Calculated properties

formula  case  theory  remark  ⁷¹Ga quadrupole coupling constant (C_Q) [MHz]  electric-field-gradient (EFG) asymmetry η
InGaZnO4 (amorphous, low density, 4.75 g/cm³)  Ga atom (neighbours O at 1.84, 1.86 and 1.88 Å; H at 1.58 Å; nearest metal Ga at 3.22 Å; 1.58 Å from the defect) at an O vacancy holding one H (charge -1; as H on metal; the missing O was bonded to 2 In and 1 Ga; nearest metals Ga at 1.6 Å, In at 2.3 Å, Ga at 3.3 Å, In at 3.6 Å and In at 3.7 Å)  r²SCAN  such values missed their lab check; a learned potential made the glass; metals trap two of the electrons, and in HSE06 such forms are almost never as stable as charge +1  -9.6  0.68